GGA-PBEsol predicts that SrCaHg2Sn2 [P3m1] has a DOS near E_F (about ±0.2 eV) of 0.152 states/eV per atom, an isotropic shear modulus μ (Hill approximation) of 28.81 GPa, a polycrystalline Young's modulus (Hill) of 71.86 GPa, a c11 of 93.51 GPa, a c12 of 45.64 GPa and a c13 of 25.58 GPa.
GGA-PBEsol gives CsWBr6 [R-3m] a DOS near E_F (about ±0.2 eV) of 1.200 states/eV per atom.
N12 gives Hf2SnSb3 [P-4m2] (+0.75% biaxial strain in the (100) plane) a DOS near E_F (about ±0.2 eV) of 0.341 states/eV per atom, a strain energy of 1.205 meV per atom and a half-trace of the in-plane stress tensor (compression negative) of 1.250 GPa.
r2SCAN+SOC predicts that Hf2In2N [R-3m] (at 12 GPa) has a DOS near E_F (about ±0.2 eV) of 0.337 states/eV per atom.
optPBE-vdW gives In4BN4Sb [R3m] (at 3 GPa) (remark: doubtful) a DOS near E_F (about ±0.2 eV) of 0.131 states/eV per atom.
AM05 predicts that CdCu6Si [P-6m2] has a DOS near E_F (about ±0.2 eV) of 0.311 states/eV per atom.
HSE06 hybrid DFT gives MoAs [P-6m2] (-3% uniaxial strain along [0001], other dimensions held) a DOS near E_F (about ±0.2 eV) of 0.348 states/eV per atom and a ⟨v_F⟩ of 6.693 10⁵ m/s.
AM05+U predicts that GdIr2Ga2 [I4/mmm] has a DOS near E_F (about ±0.2 eV) of 0.477 states/eV per atom, a spin polarization ratio near the Fermi energy of -6.70 % and a maximum site-projected spin moment of 6.937 Bohr magnetons.
SOGGA gives Ca2Al3 [Immm] a DOS near E_F (about ±0.2 eV) of 0.633 states/eV per atom.
HSEsol gives Ta2AuSi [P4/mmm] a DOS near E_F (about ±0.2 eV) of 0.367 states/eV per atom and a ⟨v_F⟩ of 5.577 10⁵ m/s.
r2SCAN+D3(BJ) gives LuZr3 [Pmm2] (remark: doubtful: the average over energy may be far from the value at the Fermi level itself, and can even change the other way) a DOS near E_F (about ±0.2 eV) of 0.791 states/eV per atom and a ⟨v_F⟩ of 2.832 10⁵ m/s.
LAK predicts that AuRhCu2 [P4/mmm] has a DOS near E_F (about ±0.2 eV) of 0.772 states/eV per atom and a ⟨v_F⟩ of 3.335 10⁵ m/s.
HSE06 hybrid DFT predicts that Ca2Au2PSb [P3m1] (at 1 GPa) has a DOS near E_F (about ±0.2 eV) of 0.052 states/eV per atom.
DFT-LDA predicts that Ir3Zn [I4/mmm] has a DOS near E_F (about ±0.2 eV) of 0.541 states/eV per atom and a ⟨v_F⟩ of 4.762 10⁵ m/s.
r2SCAN meta-GGA gives AgCu5 [P4/mmm] (-0.75% uniaxial strain along [110]) a DOS near E_F (about ±0.2 eV) of 0.289 states/eV per atom.
TM gives La2BiSb [P4/mmm] a DOS near E_F (about ±0.2 eV) of 0.130 states/eV per atom.
r2SCAN meta-GGA gives Au3Zn [Pm-3m] a DOS near E_F (about ±0.2 eV) of 0.299 states/eV per atom, an unscreened plasma energy averaged over polarisation directions of 8.107 eV and a directionally averaged resistivity–mean free path product of 9.028 10⁻¹⁶ Ω m².
HSEsol gives Hf2V3Co [R-3m] (-1% uniaxial strain along [11-20]) a DOS near E_F (about ±0.2 eV) of 0.303 states/eV per atom, a strain energy of 0.835 meV per atom and a uniaxial tensile stress (negative in compression) of -1.623 GPa.
HSE06 hybrid DFT predicts that Al2Ni3In [R-3m] has a DOS near E_F (about ±0.2 eV) of 0.219 states/eV per atom.
DFT-LDA gives VRh [Cmmm] (+1.6% uniaxial strain along [001], other dimensions held) a DOS near E_F (about ±0.2 eV) of 0.829 states/eV per atom, a ⟨v_F⟩ of 2.691 10⁵ m/s, a strain energy of 4.134 meV per atom and a uniaxial tensile stress (negative in compression) of 6.747 GPa.
HSE06 hybrid DFT gives delta′-NbN (+1.6% uniaxial strain along [0001], other dimensions held) a DOS near E_F (about ±0.2 eV) of 0.126 states/eV per atom, a strain energy of 5.691 meV per atom and a uniaxial tensile stress (negative in compression) of 10.97 GPa.
optB88-vdW predicts that famatinite Cu3SbS4 has a DOS near E_F (about ±0.2 eV) of 0.358 states/eV per atom.
optB88-vdW predicts that Hf2ZrSe4Te2 [P3m1] has a DOS near E_F (about ±0.2 eV) of 0.214 states/eV per atom.
r2SCAN+rVV10 gives Au6BSn2 [Fm-3m] (on the lattice of Ni6BSn2) (remark: doubtful) a DOS near E_F (about ±0.2 eV) of 0.314 states/eV per atom.